Simulation summary

1. Ni3CuAl4 [P4/mmm], Pd substituting for Ni (site 2 of 3), 1 in 12: DFT-PBE (remark: doubtful: it includes the strain energy of another functional's geometry) ΔE_sub -0.3 eV
2. GaAl5N6 [R3], Si substituting for Al (site 3 of 3), 1 in 20: DFT (r2SCAN) (remark: doubtful: it includes the strain energy of another functional's geometry) ΔE_sub 3.5 eV
3. AlAs2Ga2Sb [No. 156], Te-on-As substitution (next to 3 Al and 1 Ga), sublattice concentration 1/8: DFT (r2SCAN) (remark: doubtful) ΔE_sub 1.0 eV
4. titanium aluminum carbide (Ti3AlC) [No. 166], N-on-C substitution, sublattice concentration 1/7: DFT-PBEsol ΔE_sub -2.0 eV